Computed values

hexagonal HfN(10-10) surface [P6₃/mmc], 8.1 Å film
functional: RPBE
remark: doubtful: it includes the strain energy of another functional's geometry
E_surf: 2.07 J/m2

triclinic Si₂GeC [P1], neutral C vacancy (site 2 of 3), 36-atom cell, from the pure elements
functional: PBE+D3(BJ)
remark: doubtful: it includes the strain energy of another functional's geometry
defect formation enthalpy ΔHf: 1.62 eV